diffusion of the pair of substitutional Zn and a vacancy on Al sites along the Σ5 (310)[001] symmetric tilt grain boundary in L12 Al3Sc by PBEsol (remark: not checked against measurements) -> migration activation energy Ea,m parallel to [001] 1.01 eV, migration activation energy Ea,m parallel to [13̄0] 2.08 eV, lowest activation energy for migration along the boundary minus that in the bulk -0.02 eV, migration barrier in the easiest direction minus the bulk's, plus the segregation energy -1.34 eV
diamond (C), carbon-vacancy-assisted migration of carbon-site indium, path: the lowest for long-range travel, charge -2 by r²SCAN (remark: depends on the cell's size) -> barrier height for migration 10.03 eV
VN (P-6m2), Sc migration by the vacancy mechanism, on V's site, paired with a vacancy of V by r²SCAN (remark: not checked against measurements; a structure wasn't relaxed in its final electronic state; activation energies built on it missed their lab check) -> activation energy for migration within the (001) plane 2.50 eV, upper bound on the 3D migration barrier 2.87 eV, highest transition-state energy among the impurity hops, referenced to the ground-state impurity–vacancy complex 1.20 eV
hexagonal Pd₂Si (P6̄2m, No. 189), migration of the indium interstitial by RPBE on r2SCAN geometries (remark: not checked against measurements) -> energy barrier for migration parallel to [001] 2.57 eV, formation energy of the highest transition state for In migration, referenced to bulk In 3.07 eV
Ti2AlC (P63/mmc), Ga migration by the vacancy mechanism, on Al's site, paired with a vacancy of Al by r²SCAN (remark: not checked against measurements; activation energies built on it missed their lab check) -> activation energy for migration within the (001) plane 0.89 eV, highest transition-state energy among the impurity hops, referenced to the ground-state impurity–vacancy complex 0.68 eV
ZrSi2 (Cmcm), Mn migration by the interstitial mechanism, axes c < a < b by PBEsol on r2SCAN geometries (remark: not checked against measurements) -> activation energy for migration within the (010) plane 4.03 eV, upper bound on the 3D migration barrier 5.55 eV, formation energy of the highest transition state for Mn migration, referenced to bulk Mn 3.44 eV
zinc blende AlAs, migration of the silver interstitial, path: the lowest for long-range travel, charge +1 by r²SCAN (remark: not checked against measurements) -> barrier height for migration 0.29 eV
trigonal Ta₂N (P3̄1m, No. 162), migration of the cadmium interstitial by RPBE on r2SCAN geometries (remark: not checked against measurements) -> activation energy for migration within the (001) plane 1.26 eV, migration energy for three-dimensional diffusion 2.75 eV, formation energy of the highest transition state for Cd migration, referenced to bulk Cd 10.07 eV
hexagonal HfB₂ (P6/mmm, No. 191), migration of the vanadium interstitial by r²SCAN (remark: not checked against measurements) -> activation energy for migration within the (001) plane 1.39 eV, migration energy for three-dimensional diffusion 1.41 eV, relative energy of the true interstitial configuration, referenced to the most stable configuration with the atom on a host site 0.50 eV, activation energy for migration as a true interstitial, with no stop on a host atom's site 0.88 eV
NbSi2 (P6222), Zr migration by the vacancy mechanism, on Nb's site, paired with a vacancy of Nb by r²SCAN (remark: not checked against measurements; an upper bound; activation energies built on it missed their lab check) -> energy barrier for migration parallel to [001] 4.88 eV, upper bound on the 3D migration barrier 5.17 eV, highest transition-state energy among the impurity hops, referenced to the ground-state impurity–vacancy complex 3.86 eV
orthorhombic TiSi₂ (Fddd, No. 70), vacancy-mediated potassium diffusion, replacing silicon, with a silicon-site vacancy as its partner, axes labelled in order of increasing length a, b, c by optB86b-vdW on r2SCAN geometries (remark: not checked against measurements; activation energies built on it missed their lab check) -> energy barrier for migration parallel to [11̄0] 1.87 eV, upper bound on the 3D migration barrier 1.87 eV, highest transition-state energy among the impurity hops, referenced to the ground-state impurity–vacancy complex 1.58 eV
tetragonal WSi₂ (I4/mmm, No. 139), W_Si–V_Si defect complex by PBEsol (remark: the same calculation in r2SCAN missed its lab check on diffusion in compounds) -> basal-plane migration energy 1.21 eV
cubic TiC (Fm3̄m, No. 225), migration of the iron interstitial by RPBE on r2SCAN geometries (remark: not checked against measurements) -> migration energy for three-dimensional diffusion 0.82 eV, formation energy of the highest transition state for Fe migration, referenced to bulk Fe 6.43 eV
hexagonal NbN (P6̄m2, No. 187), vacancy-mediated gallium diffusion, substitutional on the N site, paired with V_N by r²SCAN (remark: not checked against measurements; activation energies built on it missed their lab check) -> activation energy for migration within the (001) plane 3.50 eV, upper bound on the 3D migration barrier 5.68 eV, highest transition-state energy among the impurity hops, referenced to the ground-state impurity–vacancy complex 1.69 eV
(011) twin-boundary diffusion of interstitial N in MnP-type NiSi by r²SCAN (remark: not checked against measurements; some host atoms leave their sites in the lowest form) -> migration activation energy Ea,m parallel to [100] 1.22 eV, migration activation energy Ea,m parallel to [011̄] 1.22 eV, lowest activation energy for migration along the boundary minus that in the bulk 0.33 eV, migration barrier in the easiest direction minus the bulk's, plus the segregation energy -0.15 eV
Ta2C (P-3m1), Ge migration by the vacancy mechanism, on Ta's site, paired with a vacancy of Ta by r²SCAN (remark: not checked against measurements; activation energies built on it missed their lab check) -> activation energy for migration within the (001) plane 4.52 eV, upper bound on the 3D migration barrier 5.97 eV, highest transition-state energy among the impurity hops, referenced to the ground-state impurity–vacancy complex 4.52 eV
diffusion of the pair of substitutional Cu and a vacancy on Ni sites along the coincidence interface of NiAl(110) with Si-terminated 3C-SiC(111), 10:14 lattice match, 10.9° rotation, strains of 1.4% and -0.6% in SiC by r²SCAN (remark: this method missed its lab check; an idealized interface; a path might leave an antisite behind) -> migration activation energy Ea,m parallel to [11̄0] 3.06 eV, lowest activation energy for migration along the boundary minus that in the bulk 0.24 eV, migration barrier in the easiest direction minus the bulk's, plus the segregation energy -0.19 eV
cubic HfN (Fm3̄m, No. 225), migration of the indium interstitial by optB86b-vdW on r2SCAN geometries (remark: not checked against measurements) -> migration energy for three-dimensional diffusion 3.15 eV, formation energy of the highest transition state for In migration, referenced to bulk In 16.03 eV, relative energy of the true interstitial configuration, referenced to the most stable configuration with the atom on a host site 2.83 eV, activation energy for migration as a true interstitial, with no stop on a host atom's site 0.32 eV
MoC (P-6m2), Be migration by the vacancy mechanism, on C's site, paired with a vacancy of C by r²SCAN (remark: not checked against measurements; activation energies built on it missed their lab check) -> activation energy for migration within the (001) plane 2.53 eV, upper bound on the 3D migration barrier 4.26 eV, highest transition-state energy among the impurity hops, referenced to the ground-state impurity–vacancy complex 0.90 eV
V2AlC (P63/mmc), Os migration by the vacancy mechanism, on Al's site, paired with a vacancy of Al by PBEsol on r2SCAN geometries (remark: not checked against measurements; activation energies built on it missed their lab check) -> activation energy for migration within the (001) plane 1.34 eV, highest transition-state energy among the impurity hops, referenced to the ground-state impurity–vacancy complex 1.34 eV
rutile SnO₂, migration of the nitrogen interstitial, path: the lowest for long-range travel along one line, charge +3 by r²SCAN (remark: not checked against measurements) -> barrier height for migration 0.66 eV, pressure derivative of the migration barrier, dE_m/dP -2.8 Å^3, dE_m/dε for in-plane biaxial strain, (001) plane (ε > 0 in tension) 35 meV/%, lower limit over orientations of the slope of hopping barrier versus tensile strain, uniaxial loading along [100] -13 meV/%, max. dE_m/dε over orientations (uniaxial stress ∥ [100], tensile ε > 0) 28 meV/%
Ta5N6 (P63/mcm), Bi migration by the interstitial mechanism by r²SCAN (remark: not checked against measurements; the ideal crystal is unstable in this method; a lower path may be missing; may be a little too low, as the path may rely on the cell's periodic images) -> activation energy for migration within the (001) plane 3.34 eV, upper bound on the 3D migration barrier 7.04 eV, formation energy of the highest transition state for Bi migration, referenced to bulk Bi 11.41 eV, activation energy for migration as a true interstitial, with no stop on a host atom's site 13.02 eV
diffusion of the O interstitial or interstitialcy in bulk rock-salt TiN by RPBE (remark: not checked against measurements) -> migration energy (Em) 0.88 eV
trigonal Ni₂Al₃ (P3̄m1, No. 164), vacancy-mediated bismuth diffusion, substitutional on the Al site, paired with V_Al by optB86b-vdW on r2SCAN geometries (remark: not checked against measurements; an upper bound; activation energies built on it missed their lab check) -> activation energy for migration within the (001) plane 1.73 eV, upper bound on the 3D migration barrier 2.32 eV, highest transition-state energy among the impurity hops, referenced to the ground-state impurity–vacancy complex 0.89 eV